DFT results

Calculations on the (100) surface of CdSnZn2Te4 (C2/m) (6.8 Å film) with optPBE-vdW (remark: doubtful: it includes the strain energy of another functional's geometry) yield a surface energy of 0.38 J/m2.
With r2SCAN, we obtain for ruthenium at the cadmium position in Cu$_{2}$CdSiSe$_{4}$ (Pmn2$_{1}$, No. 31) (sublattice concentration 1/4) a substitution energy E$_{sub}$ of 2.98 eV.
With PET-MAD-S 1.6 (machine-learned potential), we obtain for phosphorus at the sulfur position in Y$_{3}$InS (Cmcm, No. 63) (sublattice concentration 1/6) a substitution energy E$_{sub}$ of 1.10 eV.
Calculations on NaHfZr$_{2}$O$_{6}$ (Cm, No. 8) with vdW-DF (remark: doubtful: it includes the strain energy of another functional's geometry) yield an alloy formation enthalpy from the Cm parent compounds NaZr$_{3}$O$_{6}$ and NaHf$_{3}$O$_{6}$ of -10.85 meV/atom.
With TASK, we obtain for a (001) thin film of LiInF$_{3}$ (thickness ≈ 13 Å, indices referred to the ordered cell) a calculated band gap E$_{g}$ of 0.00 eV.
With PBEsol, we obtain for the Fe$_{6}$Ga$_{2}$Al(100) surface (C2/m, No. 12) (3.9 Å thin film) a largest on-site spin moment of 2.892 μB.
Calculations on a neutral oxygen interstitial in Sc$_{2}$S$_{3}$ (scandium(III) sulfide) (C2/c, No. 15) (cell size N$_{atoms}$ = 30) with r2SCAN yield a maximum change in position of a host atom of 0.929 Å.
Calculations on gallium at the germanium position (5-fold site) in BaPtGe$_{3}$ (I4mm, No. 107) (sublattice concentration 1/15) with PBEsol yield a N(E) within ~0.4 eV of E$_{F}$ of 0.336 states/eV per atom.
Calculations on a neutral cobalt-site vacancy in Co$_{4}$InSe$_{8}$ (F$\bar{4}$3m, No. 216) (relative to the pure elements, supercell of 26 atoms) with LDA (remark: doubtful: it includes the strain energy of another functional's geometry) yield an E$_{form}$ of 2.05 eV.
Calculations on V$_{3}$Mn$_{2}$Al$_{2}$ (R$\bar{3}$m, No. 166) with r2SCAN (remark: doubtful) yield a net magnetic moment μ of 0.36 Bohr magnetons per atom.
With PBEsol+DMFT, we obtain for the (100) surface of FeRh2Pt (I-4m2) (5.7 Å film) a largest persistent d-electron local moment in the paramagnet of 2.924 μB and a max. instantaneous d moment of 3.057 μB.
Calculations on a neutral potassium-site vacancy in KBC$_{4}$N$_{4}$ (I4$_{1}$/a, No. 88) (relative to the pure elements, supercell of 40 atoms) with LDA (remark: doubtful: it includes the strain energy of another functional's geometry) yield an E$_{form}$ of 7.24 eV.
With r2SCAN+D4, we obtain for a neutral indium-site vacancy in InGa$_{3}$N$_{2}$As$_{2}$ (P3m1, No. 156) (relative to the pure elements, supercell of 32 atoms) (remark: doubtful: it includes the strain energy of another functional's geometry) an E$_{form}$ of -0.76 eV.
Calculations on BaMn$_{2}$PAs (I4mm, No. 107) with optB88-vdW (remark: doubtful: it includes the strain energy of another functional's geometry) yield an E$_{f}$ of -0.69 eV/atom.
Calculations on the Ca$_{3}$ZrPd$_{4}$(110) surface (P4/mmm, No. 123) (9.6 Å thin film) with PBEsol yield a work function φ of 3.20 eV.
Calculations on VCrRh$_{10}$ (Cm, No. 8) with SevenNet-0 (machine-learned potential) yield an alloy formation enthalpy from the P$\bar{6}$2m parent compounds CrRh$_{5}$ and VRh$_{5}$ of 5.004 meV/atom.